DFT results

With r2SCAN with HSE06 band edges, we obtain for Ag on Zn's site in MgZn3Se4 in P-43m (an ordered alloy) (remark: a further charge may be stable; this method missed its lab check) a highest stable charge state of 0.00 e and a lowest stable charge state of -1 e.
With HSE06 hybrid DFT, we obtain for a silver interstitial in HfO₄Zr in P1̄, triclinic (an ordered alloy) (remark: a further charge may be stable; a lower state may be missing; the carriers may be the host's own; this method missed its lab check) a highest stable charge state of 3 e.
With DD-RSH-CAM, we obtain for substitutional copper on the lead site in clausthalite (PbSe) (remark: this method missed its lab check) a highest stable charge state of 0.00 e and a lowest stable charge state of -1 e.
With DD-RSH-CAM, we obtain for substitutional copper on the carbon site in CN₄Si₂ in Aea2, orthorhombic (remark: this method missed its lab check) a highest stable charge state of 1 e.